Relaxed structures from a DFT study of these cases:
- a 2-atom Sb cluster on bare CoSi2(111), ending in a Si-Co-Si trilayer
- a single Sb adatom on bare CoSi2(111), ending in a Si-Co-Si trilayer
- a 3-atom Sb cluster on bare CoSi2(111), ending in a Si-Co-Si trilayer
- a 4-atom Sb cluster on bare CoSi2(111), ending in a Si-Co-Si trilayer
- a 5-atom Sb cluster on bare CoSi2(111), ending in a Si-Co-Si trilayer
- a 6-atom Sb cluster on bare CoSi2(111), ending in a Si-Co-Si trilayer

They can include metastable forms and reference structures, such as a clean host or a free molecule. Learned potentials proposed many of the starting structures, and made any amorphous part.

A slab (Co27Sb5Si54), relaxed in r2SCAN+rVV10 with the first 27 atoms held:
86
Lattice="11.2586 0 0 -5.6293 9.7502 0 0 0 26.1" pbc="T T F"
Si 0 0 2
Si 3.753 0 2
Si 7.506 0 2
Si -1.876 3.25 2
Si 1.876 3.25 2
Si 5.629 3.25 2
Si -3.753 6.5 2
Si 0 6.5 2
Si 3.753 6.5 2
Co 0 2.167 2.766
Co 3.753 2.167 2.766
Co 7.506 2.167 2.766
Co -1.876 5.417 2.766
Co 1.876 5.417 2.766
Co 5.629 5.417 2.766
Co -3.753 8.667 2.766
Co 0 8.667 2.766
Co 3.753 8.667 2.766
Si 1.876 1.083 3.532
Si 5.629 1.083 3.532
Si 9.382 1.083 3.532
Si 0 4.333 3.532
Si 3.753 4.333 3.532
Si 7.506 4.333 3.532
Si -1.876 7.584 3.532
Si 1.876 7.584 3.532
Si 5.629 7.584 3.532
Si 0.003 2.17 5.028
Si 3.756 2.167 5.022
Si 7.503 2.164 5.033
Si -1.87 5.416 5.028
Si 1.873 5.413 5.033
Si 5.629 5.408 5.035
Si -3.749 8.668 5.037
Si 0.003 8.667 5.022
Si 3.747 8.669 5.036
Co 1.88 1.094 5.848
Co 5.623 1.079 5.832
Co -1.865 7.579 5.848
Co 5.624 7.579 5.845
Co 9.389 1.085 5.859
Co -0.006 4.329 5.866
Co 3.752 4.327 5.851
Co 7.511 4.338 5.86
Co 1.871 7.585 5.85
Si 0.009 -0.001 6.631
Si 3.757 0.002 6.647
Si 7.499 0 6.642
Si 5.626 3.244 6.644
Si -3.748 6.508 6.632
Si -1.875 3.251 6.676
Si 1.878 3.259 6.668
Si 0.009 6.497 6.667
Si 3.742 6.493 6.652
Si 1.906 1.088 8.126
Si 5.641 1.089 8.112
Si 9.358 1.102 8.138
Si -0.003 4.33 8.145
Si 3.758 4.326 8.143
Si 7.511 4.301 8.139
Si -1.856 7.605 8.125
Si 1.874 7.589 8.142
Si 5.608 7.569 8.13
Co 7.51 0.004 8.945
Co 5.635 3.249 8.946
Co -3.752 6.501 8.925
Co -5.627 9.747 8.922
Co 3.767 0.007 8.957
Co 9.377 3.246 9.044
Co 1.881 3.263 9.003
Co 0.016 6.495 8.999
Co 3.719 6.478 8.973
Si -3.744 8.671 9.53
Si -0.006 2.123 9.563
Si 7.46 2.14 9.614
Si 3.799 2.151 9.616
Si -1.914 5.431 9.568
Si 1.875 5.415 9.631
Si 5.657 5.391 9.614
Si 0.011 8.713 9.616
Si 3.745 8.702 9.613
Sb 1.716 2.877 11.546
Sb -0.412 6.574 11.54
Sb 4.332 6.838 11.478
Sb -1.439 3.496 11.563
Sb 2.067 5.543 12.703

A slab (Co27Sb5Si54), relaxed in r2SCAN+rVV10 with the first 27 atoms held:
86
Lattice="11.2586 0 0 -5.6293 9.7502 0 0 0 26.1" pbc="T T F"
Si 0 0 2
Si 3.753 0 2
Si 7.506 0 2
Si -1.876 3.25 2
Si 1.876 3.25 2
Si 5.629 3.25 2
Si -3.753 6.5 2
Si 0 6.5 2
Si 3.753 6.5 2
Co 0 2.167 2.766
Co 3.753 2.167 2.766
Co 7.506 2.167 2.766
Co -1.876 5.417 2.766
Co 1.876 5.417 2.766
Co 5.629 5.417 2.766
Co -3.753 8.667 2.766
Co 0 8.667 2.766
Co 3.753 8.667 2.766
Si 1.876 1.083 3.532
Si 5.629 1.083 3.532
Si 9.382 1.083 3.532
Si 0 4.333 3.532
Si 3.753 4.333 3.532
Si 7.506 4.333 3.532
Si -1.876 7.584 3.532
Si 1.876 7.584 3.532
Si 5.629 7.584 3.532
Si -0.011 2.166 5.029
Si 3.759 2.164 5.039
Si 7.517 2.168 5.028
Si -1.88 5.413 5.019
Si 1.879 5.423 5.033
Si 5.641 5.424 5.029
Si -3.752 8.664 5.034
Si 0.003 8.669 5.031
Si 3.755 8.672 5.021
Co -0.008 4.331 5.846
Co 3.765 4.335 5.847
Co 7.512 4.334 5.848
Co -1.873 7.576 5.832
Co 1.862 1.084 5.859
Co 5.642 1.082 5.853
Co 9.385 1.077 5.879
Co 1.88 7.596 5.853
Co 5.63 7.596 5.852
Si 1.88 3.259 6.607
Si 0.007 6.499 6.634
Si 3.758 6.502 6.645
Si 7.504 6.5 6.645
Si -1.872 9.747 6.628
Si 7.511 0.002 6.684
Si 9.378 3.248 6.662
Si 5.641 3.25 6.664
Si 5.627 9.749 6.684
Si 1.877 1.06 8.149
Si 5.651 1.077 8.141
Si -0.022 4.327 8.124
Si 3.779 4.345 8.136
Si 7.519 4.338 8.129
Si -1.879 7.577 8.1
Si 1.865 7.586 8.124
Si 5.648 7.587 8.126
Si 9.389 1.113 8.161
Co 1.892 3.251 8.889
Co 0.001 6.498 8.94
Co -1.872 9.749 8.923
Co 7.525 0.01 9.046
Co 5.644 3.255 8.98
Co 9.353 3.253 9.009
Co -3.757 6.507 8.955
Co 3.763 6.497 8.95
Co 0 0.012 9.059
Si 1.862 5.405 9.54
Si 3.758 8.652 9.531
Si 0.057 2.197 9.601
Si 3.774 2.166 9.554
Si 7.474 2.187 9.612
Si 5.659 5.399 9.614
Si -1.888 5.47 9.586
Si -3.678 8.645 9.592
Si -0.067 8.648 9.581
Sb -1.226 3.421 11.532
Sb 3.739 6.76 11.531
Sb 1.795 9.136 11.546
Sb 5.645 9.17 11.572
Sb 9.31 1.078 12.948

A slab (Co27Sb5Si54), relaxed in RPBE with the first 27 atoms held:
86
Lattice="11.2586 0 0 -5.6293 9.7502 0 0 0 26.1" pbc="T T F"
Si 0 0 2
Si 3.753 0 2
Si 7.506 0 2
Si -1.876 3.25 2
Si 1.876 3.25 2
Si 5.629 3.25 2
Si -3.753 6.5 2
Si 0 6.5 2
Si 3.753 6.5 2
Co 0 2.167 2.766
Co 3.753 2.167 2.766
Co 7.506 2.167 2.766
Co -1.876 5.417 2.766
Co 1.876 5.417 2.766
Co 5.629 5.417 2.766
Co -3.753 8.667 2.766
Co 0 8.667 2.766
Co 3.753 8.667 2.766
Si 1.876 1.083 3.532
Si 5.629 1.083 3.532
Si 9.382 1.083 3.532
Si 0 4.333 3.532
Si 3.753 4.333 3.532
Si 7.506 4.333 3.532
Si -1.876 7.584 3.532
Si 1.876 7.584 3.532
Si 5.629 7.584 3.532
Si -1.881 5.424 5.038
Si 5.647 5.413 5.049
Si -0.004 8.667 5.048
Si -0.029 2.175 5.073
Si 3.774 2.177 5.073
Si 7.509 2.171 5.05
Si 1.865 5.432 5.062
Si -3.753 8.64 5.062
Si 3.749 8.67 5.057
Co 1.877 1.081 5.86
Co 7.528 4.332 5.93
Co -0.025 4.352 5.941
Co 3.756 4.368 5.919
Co -1.862 7.567 5.922
Co 1.868 7.604 5.935
Co 5.607 7.566 5.935
Co 5.654 1.072 5.951
Co 9.355 1.075 5.987
Si 1.878 3.248 6.688
Si 5.631 3.258 6.726
Si -1.878 9.745 6.718
Si 5.633 9.741 6.727
Si 7.498 0.003 6.81
Si 9.382 3.243 6.793
Si -0.001 6.503 6.789
Si 3.739 6.511 6.8
Si 7.501 6.503 6.754
Si 1.886 1.054 8.15
Si 3.779 4.348 8.244
Si 7.531 4.365 8.243
Si -1.876 7.572 8.237
Si 1.858 7.614 8.189
Si 5.621 1.08 8.276
Si 9.377 1.058 8.315
Si -0.018 4.343 8.257
Si 5.615 7.581 8.261
Co 1.893 3.181 8.999
Co 0.062 0.005 9.056
Co 3.709 0.021 9.061
Co 5.663 3.279 9.055
Co 7.503 6.501 9.115
Co -1.87 3.25 9.215
Co 3.669 6.568 9.25
Co 0.067 6.532 9.254
Co 1.843 9.63 9.472
Si 7.487 2.177 9.713
Si 1.888 5.229 9.685
Si 3.719 2.145 9.842
Si 0.077 2.16 9.764
Si 5.627 5.447 9.81
Si -1.886 5.462 9.79
Si -3.712 8.648 9.799
Si -0.19 8.702 9.807
Si 3.9 8.737 9.913
Sb 1.862 7.354 11.301
Sb 11.16 0.157 11.733
Sb 5.28 3.19 11.705
Sb 9.541 2.83 11.809
Sb 7.211 0.911 12.024

A slab (Co27Sb5Si54), relaxed in RPBE with the first 27 atoms held:
86
Lattice="11.2586 0 0 -5.6293 9.7502 0 0 0 26.1" pbc="T T F"
Si 0 0 2
Si 3.753 0 2
Si 7.506 0 2
Si -1.876 3.25 2
Si 1.876 3.25 2
Si 5.629 3.25 2
Si -3.753 6.5 2
Si 0 6.5 2
Si 3.753 6.5 2
Co 0 2.167 2.766
Co 3.753 2.167 2.766
Co 7.506 2.167 2.766
Co -1.876 5.417 2.766
Co 1.876 5.417 2.766
Co 5.629 5.417 2.766
Co -3.753 8.667 2.766
Co 0 8.667 2.766
Co 3.753 8.667 2.766
Si 1.876 1.083 3.532
Si 5.629 1.083 3.532
Si 9.382 1.083 3.532
Si 0 4.333 3.532
Si 3.753 4.333 3.532
Si 7.506 4.333 3.532
Si -1.876 7.584 3.532
Si 1.876 7.584 3.532
Si 5.629 7.584 3.532
Si 0.004 2.172 5.058
Si 3.756 2.171 5.051
Si 7.503 2.165 5.059
Si -1.869 5.417 5.058
Si 1.872 5.414 5.064
Si 5.629 5.41 5.064
Si -3.752 8.668 5.069
Si 0.005 8.667 5.052
Si 3.747 8.669 5.065
Co 1.881 1.1 5.923
Co 5.625 1.081 5.901
Co 9.389 1.089 5.926
Co 3.748 4.33 5.931
Co 7.514 4.337 5.926
Co -1.861 7.579 5.923
Co 1.872 7.581 5.93
Co 5.62 7.577 5.92
Co -0.004 4.33 5.953
Si 3.756 0.002 6.759
Si 7.503 -0.001 6.753
Si 5.628 3.248 6.754
Si -1.875 3.251 6.788
Si 1.878 3.26 6.796
Si -3.75 6.51 6.755
Si 0.01 6.497 6.795
Si 3.742 6.494 6.782
Si -5.619 9.748 6.754
Si 1.903 1.09 8.244
Si 5.642 1.091 8.221
Si 9.364 1.104 8.242
Si 7.514 4.308 8.243
Si -1.857 7.602 8.244
Si -0.003 4.331 8.284
Si 3.754 4.331 8.267
Si 1.876 7.586 8.267
Si 5.603 7.567 8.251
Co 3.766 0.007 9.114
Co 7.516 0.004 9.101
Co 5.638 3.257 9.103
Co 7.502 6.504 9.091
Co 5.63 9.744 9.089
Co 9.374 3.245 9.209
Co 1.882 3.263 9.192
Co 0.015 6.497 9.189
Co 3.717 6.479 9.168
Si -3.745 8.672 9.746
Si -0.013 2.11 9.777
Si 3.81 2.146 9.816
Si 7.456 2.138 9.807
Si -1.93 5.434 9.781
Si 5.669 5.391 9.834
Si 0.012 8.727 9.816
Si 3.75 8.714 9.833
Si 1.873 5.415 9.879
Sb 4.333 6.838 11.733
Sb 1.724 2.857 11.787
Sb -1.478 3.476 11.784
Sb -0.425 6.587 11.781
Sb 2.059 5.537 13.017

A slab (Co27Sb6Si54), relaxed in r2SCAN+rVV10 with the first 27 atoms held:
87
Lattice="11.2586 0 0 -5.6293 9.7502 0 0 0 26.1" pbc="T T F"
Si 0 0 2
Si 3.753 0 2
Si 7.506 0 2
Si -1.876 3.25 2
Si 1.876 3.25 2
Si 5.629 3.25 2
Si -3.753 6.5 2
Si 0 6.5 2
Si 3.753 6.5 2
Co 0 2.167 2.766
Co 3.753 2.167 2.766
Co 7.506 2.167 2.766
Co -1.876 5.417 2.766
Co 1.876 5.417 2.766
Co 5.629 5.417 2.766
Co -3.753 8.667 2.766
Co 0 8.667 2.766
Co 3.753 8.667 2.766
Si 1.876 1.083 3.532
Si 5.629 1.083 3.532
Si 9.382 1.083 3.532
Si 0 4.333 3.532
Si 3.753 4.333 3.532
Si 7.506 4.333 3.532
Si -1.876 7.584 3.532
Si 1.876 7.584 3.532
Si 5.629 7.584 3.532
Si 0.001 2.167 5.017
Si 3.741 2.179 5.03
Si 7.515 2.177 5.034
Si -1.876 5.398 5.032
Si 1.877 5.416 5.02
Si 5.637 5.424 5.025
Si -3.774 8.671 5.04
Si 0.002 8.665 5.044
Si 3.769 8.665 5.029
Co 5.625 1.106 5.838
Co 9.4 1.076 5.841
Co 0.016 4.319 5.836
Co 3.756 4.354 5.84
Co -1.892 7.571 5.815
Co 1.855 1.103 5.857
Co 7.497 4.338 5.871
Co 1.896 7.579 5.88
Co 5.617 7.577 5.916
Si 7.5 0.018 6.538
Si 11.255 0.004 6.649
Si -1.875 3.248 6.601
Si 1.882 3.257 6.633
Si 5.624 3.258 6.639
Si -0.019 6.497 6.576
Si 3.754 6.503 6.64
Si -1.892 9.746 6.569
Si -3.753 6.505 6.651
Si 3.76 4.369 8.04
Si 1.834 1.103 8.116
Si 5.63 1.069 8.104
Si 9.397 1.094 8.103
Si 0.025 4.312 8.085
Si 7.524 4.329 8.141
Si 1.889 7.529 8.147
Si -1.883 7.577 8.074
Si 5.608 7.581 8.193
Co -1.917 9.738 8.848
Co 1.862 9.727 8.815
Co -1.861 3.228 8.912
Co -0.032 6.493 8.863
Co 0.001 0.007 9.048
Co 5.573 3.273 9.037
Co -3.735 6.513 9.028
Co 1.964 3.304 9.059
Co 3.756 6.389 9.28
Si 3.753 2.048 9.421
Si 7.508 2.154 9.5
Si -1.815 5.353 9.532
Si 5.731 5.416 9.525
Si -3.741 8.688 9.549
Si 3.699 8.692 9.511
Si 0.028 2.245 9.556
Si 1.709 5.45 9.571
Si -0.004 8.634 9.567
Sb 3.76 4.112 11.064
Sb -1.667 9.437 11.433
Sb 10.582 0.278 11.538
Sb -3.102 6.788 11.534
Sb 3.355 7.275 11.728
Sb 5.88 7.735 13.003

A slab (Co27Sb6Si54), relaxed in r2SCAN+rVV10 with the first 27 atoms held:
87
Lattice="11.2586 0 0 -5.6293 9.7502 0 0 0 26.1" pbc="T T F"
Si 0 0 2
Si 3.753 0 2
Si 7.506 0 2
Si -1.876 3.25 2
Si 1.876 3.25 2
Si 5.629 3.25 2
Si -3.753 6.5 2
Si 0 6.5 2
Si 3.753 6.5 2
Co 0 2.167 2.766
Co 3.753 2.167 2.766
Co 7.506 2.167 2.766
Co -1.876 5.417 2.766
Co 1.876 5.417 2.766
Co 5.629 5.417 2.766
Co -3.753 8.667 2.766
Co 0 8.667 2.766
Co 3.753 8.667 2.766
Si 1.876 1.083 3.532
Si 5.629 1.083 3.532
Si 9.382 1.083 3.532
Si 0 4.333 3.532
Si 3.753 4.333 3.532
Si 7.506 4.333 3.532
Si -1.876 7.584 3.532
Si 1.876 7.584 3.532
Si 5.629 7.584 3.532
Si -0.003 2.164 5.028
Si 3.749 2.185 5.04
Si 7.513 2.174 5.031
Si -1.892 5.41 5.033
Si 1.88 5.408 5.023
Si 5.629 5.418 5.029
Si -3.771 8.65 5.045
Si 3.761 8.662 5.029
Si 0.023 8.666 5.051
Co 1.87 1.075 5.827
Co 5.633 1.113 5.848
Co 9.383 1.08 5.842
Co -0.005 4.338 5.819
Co -1.873 7.585 5.82
Co 7.485 4.328 5.861
Co 3.754 4.353 5.864
Co 1.909 7.558 5.875
Co 5.603 7.571 5.901
Si 3.751 0.007 6.575
Si 7.501 0.004 6.558
Si 11.252 0.005 6.629
Si 1.859 3.248 6.588
Si 9.375 3.259 6.605
Si -3.749 6.501 6.617
Si -0.004 6.501 6.606
Si 5.623 3.265 6.67
Si 3.757 6.494 6.683
Si 1.861 1.071 8.087
Si 5.635 1.11 8.128
Si 9.405 1.139 8.106
Si -0.009 4.327 8.073
Si 3.725 4.341 8.103
Si 7.531 4.298 8.138
Si -1.863 7.583 8.082
Si 1.899 7.538 8.153
Si 5.619 7.603 8.181
Co 1.887 9.744 8.818
Co 3.761 0.003 8.871
Co 1.861 3.239 8.887
Co -1.858 3.285 8.931
Co -3.73 6.506 8.924
Co 0 6.494 8.919
Co 0.013 0.011 8.985
Co 5.593 3.28 9.065
Co 3.738 6.405 9.308
Si 3.698 2.122 9.489
Si 5.74 5.452 9.465
Si 0.008 8.67 9.468
Si 3.73 8.723 9.507
Si 7.5 2.114 9.634
Si 0.012 2.213 9.554
Si -1.842 5.434 9.56
Si 1.766 5.357 9.578
Si -3.712 8.705 9.56
Sb 4.252 4.389 11.303
Sb 10.948 0.228 11.525
Sb 9.269 2.779 11.484
Sb -3.165 6.961 11.474
Sb 3.34 7.524 11.771
Sb 5.735 6.312 12.955

A slab (Co27Sb6Si54), relaxed in r2SCAN+rVV10 with the first 27 atoms held:
87
Lattice="11.2586 0 0 -5.6293 9.7502 0 0 0 26.1" pbc="T T F"
Si 0 0 2
Si 3.753 0 2
Si 7.506 0 2
Si -1.876 3.25 2
Si 1.876 3.25 2
Si 5.629 3.25 2
Si -3.753 6.5 2
Si 0 6.5 2
Si 3.753 6.5 2
Co 0 2.167 2.766
Co 3.753 2.167 2.766
Co 7.506 2.167 2.766
Co -1.876 5.417 2.766
Co 1.876 5.417 2.766
Co 5.629 5.417 2.766
Co -3.753 8.667 2.766
Co 0 8.667 2.766
Co 3.753 8.667 2.766
Si 1.876 1.083 3.532
Si 5.629 1.083 3.532
Si 9.382 1.083 3.532
Si 0 4.333 3.532
Si 3.753 4.333 3.532
Si 7.506 4.333 3.532
Si -1.876 7.584 3.532
Si 1.876 7.584 3.532
Si 5.629 7.584 3.532
Si -0.011 2.16 5.025
Si 3.743 2.154 5.037
Si 7.496 2.167 5.029
Si -1.842 5.438 5.031
Si 1.879 5.419 5.026
Si 5.638 5.41 5.027
Si -3.759 8.666 5.025
Si 0 8.668 5.021
Si 3.744 8.668 5.022
Co 3.751 4.319 5.846
Co 7.546 4.348 5.823
Co 1.869 7.591 5.848
Co 5.624 7.579 5.841
Co 1.851 1.073 5.864
Co 5.616 1.07 5.871
Co 9.363 1.082 5.868
Co 0.025 4.322 5.873
Co -1.871 7.615 5.865
Si 5.662 3.264 6.602
Si -3.748 6.511 6.63
Si 0.004 6.495 6.639
Si 3.745 6.494 6.63
Si 3.735 0.021 6.694
Si -1.853 3.247 6.656
Si 1.892 3.236 6.682
Si 1.872 9.744 6.676
Si 5.591 9.733 6.652
Si 1.797 1.038 8.107
Si 5.631 1.075 8.149
Si 9.345 1.095 8.145
Si 3.773 4.33 8.121
Si 7.599 4.371 8.089
Si -1.887 7.629 8.135
Si 1.851 7.57 8.114
Si 5.617 7.562 8.102
Si 0.033 4.295 8.161
Co 5.768 3.311 8.876
Co -3.741 6.529 8.943
Co -0.008 6.5 8.944
Co 3.738 6.46 8.946
Co -1.854 3.243 9.002
Co 5.538 9.724 9.009
Co 3.661 0.107 9.11
Co 1.949 3.157 9.057
Co 1.841 9.745 9.053
Si 3.692 8.615 9.518
Si 7.515 2.18 9.591
Si 4.019 2.331 9.561
Si 1.841 5.39 9.582
Si 5.674 5.423 9.551
Si -1.888 5.474 9.584
Si -3.766 8.642 9.579
Si -0.108 8.655 9.583
Si 0.044 2.147 9.682
Sb 2.499 1.542 11.322
Sb 3.651 6.711 11.523
Sb 5.6 9.138 11.541
Sb -1.43 3.401 11.555
Sb 1.745 9.08 11.564
Sb 9.268 1.02 12.942

A slab (Co27Sb6Si54), relaxed in RPBE with the first 27 atoms held:
87
Lattice="11.2586 0 0 -5.6293 9.7502 0 0 0 26.1" pbc="T T F"
Si 0 0 2
Si 3.753 0 2
Si 7.506 0 2
Si -1.876 3.25 2
Si 1.876 3.25 2
Si 5.629 3.25 2
Si -3.753 6.5 2
Si 0 6.5 2
Si 3.753 6.5 2
Co 0 2.167 2.766
Co 3.753 2.167 2.766
Co 7.506 2.167 2.766
Co -1.876 5.417 2.766
Co 1.876 5.417 2.766
Co 5.629 5.417 2.766
Co -3.753 8.667 2.766
Co 0 8.667 2.766
Co 3.753 8.667 2.766
Si 1.876 1.083 3.532
Si 5.629 1.083 3.532
Si 9.382 1.083 3.532
Si 0 4.333 3.532
Si 3.753 4.333 3.532
Si 7.506 4.333 3.532
Si -1.876 7.584 3.532
Si 1.876 7.584 3.532
Si 5.629 7.584 3.532
Si 0.001 8.671 5.049
Si -0.017 2.159 5.057
Si 3.742 2.152 5.066
Si 7.493 2.168 5.058
Si -1.837 5.44 5.06
Si 1.881 5.417 5.057
Si 5.64 5.408 5.059
Si -3.762 8.665 5.054
Si 3.743 8.668 5.054
Co 1.845 1.071 5.938
Co 5.617 1.071 5.949
Co 9.354 1.083 5.946
Co 3.755 4.315 5.919
Co 7.557 4.348 5.893
Co -1.871 7.621 5.936
Co 1.867 7.589 5.926
Co 5.621 7.578 5.917
Co 0.029 4.319 5.955
Si 5.674 3.269 6.718
Si -3.747 6.514 6.737
Si 3.744 6.489 6.739
Si 3.729 0.031 6.803
Si -1.845 3.243 6.773
Si 1.898 3.231 6.797
Si -0.002 6.493 6.754
Si 1.867 9.741 6.795
Si 5.581 9.733 6.771
Si 1.784 1.039 8.225
Si 3.782 4.32 8.235
Si 7.613 4.374 8.198
Si -1.886 7.639 8.243
Si 1.856 7.569 8.237
Si 5.612 7.565 8.222
Si 5.633 1.082 8.27
Si 9.337 1.095 8.27
Si 0.04 4.288 8.288
Co 5.789 3.318 9.034
Co 3.736 6.45 9.101
Co -3.739 6.534 9.097
Co -0.008 6.501 9.101
Co 1.961 3.145 9.224
Co -1.845 3.239 9.181
Co 1.832 9.739 9.233
Co 5.526 9.729 9.183
Co 3.654 0.129 9.275
Si 5.677 5.427 9.747
Si 3.684 8.603 9.728
Si 7.518 2.177 9.815
Si 4.042 2.346 9.775
Si 1.834 5.378 9.775
Si -1.89 5.481 9.78
Si -3.768 8.648 9.769
Si -0.131 8.655 9.766
Si 0.056 2.148 9.927
Sb 2.504 1.542 11.562
Sb 3.651 6.653 11.737
Sb -1.452 3.445 11.796
Sb 1.712 9.053 11.796
Sb 5.611 9.132 11.776
Sb 9.244 1.025 13.206
